- LuTiSi in P4/nmm, neutral O interstitial, 24-atom cell: GGA-PBE density of states within about 0.4 eV of the Fermi energy 0.808 states/eV per atom
- TlSe-type InTe2Tl, (1 0 1) surface plane, slab thickness = 10.7 Å: GGA-PBE (remark: doubtful: it includes the strain energy of another functional's geometry) γ_surf 0.31 J/m2